{"compound": "a-InGaZnO4 terminated by OH at an areal density of 6.9 nm⁻²", "system": "band of the Ga-O stretch of O bonded to Ga and W (one mode per cell) at the reacting site after the step O-H* + WF6 → O-WF5* + HF, supercell cross-section 1.2 nm²", "method": "PBEsol", "remark": "one small patch, and a learned potential made the glass; the product may have lower forms", "mean bond distance of the stretching bonds [angstrom]": 1.895}
{"compound": "gas-phase dissociation MnCp(CO)(OH2) → MnCp(CO) + H2O", "method": "ωB97M-V//ωB97X-D3(BJ)", "remark": "not checked against measurements; a ground state's spin is unsure", "bond dissociation energy D_0 [eV]": 0.30}
{"compound": "acid-hydrolytic rupture of the Si–N linkage of Si(NHSiH3)2(NH2)-NHSiH3 (a molecular model of silicon nitride) by H3O⁺ in aqueous media", "system": "extra explicit waters: 3, etchant: 1 M, mechanism: associative", "method": "ωB97M-V/SMD//B3LYP-D4", "remark": "this method missed its lab check; in ωB97M-V/SMD it lies below a neighboring minimum, so is no barrier from that side", "relative free energy of TS3 (2 H transfers, 25 °C, isolated reactants = 0) [kJ/mol]": 16.4}
{"compound": "hafnon (hafnium silicate)", "system": "Si–Ti complex (Si_Hf–Ti_Hf), charge -1, spin 1/2, about Cs symmetry, nucleus: O with 1 Si at 1.63 Å, 1 Ti at 2.11 Å and 1 Hf at 2.23 Å, 2.11 Å from the atom with the most spin, mean of 2 alike", "method": "DD-PBE0 on HSE06 geometries", "¹⁷O isotropic hyperfine coupling constant [MHz]": 4.06, "anisotropic part b of the ¹⁷O hyperfine interaction (A∥ = a_iso + 2b) [MHz]": -0.40, "nuclear quadrupole coupling constant of ¹⁷O [MHz]": -3.20, "Voronoi spin population of the atom [electrons]": 0.000}